compound & system & theory & Pb–N(NH3) distance [Å] & minimum Pb–O(H2O) bond distance [Å] & maximum Pb–O(water) bond length [Å] \\
\hline
aqueous [Pb(NH3)2(H2O)2]²⁺ & distorted seesaw, singlet & B3LYP-D4/C-PCM with no outer waters & 2.467 & 2.602 & 2.608 \\